First-principles data

compound, system, functional, remark, result
an O vacancy near the interface of amorphous SiO2 on amorphous InGaZnO4, "3.2 Å into the amorphous SiO2 from interface 1, at a site bonded to 2 Si, Fermi level at the VBM of amorphous InGaZnO4, against O2 molecules", HISS, one site in one model; not checked against measurements, ΔHf (q = +1) 4.11 eV; ΔHf (q = 0) 5.70 eV
HCOO(ad) on a Ru(0001) slab preloaded with 1.3 C5H4Et groups per nm², 1.59 nm² of surface per periodic cell, r²SCAN+rVV10//rev-vdW-DF2, the same calculation in rev-vdW-DF2 missed its lab check on clean surfaces, "formation energy E_f with respect to gaseous H2O, CH4 and H2 0.63 eV"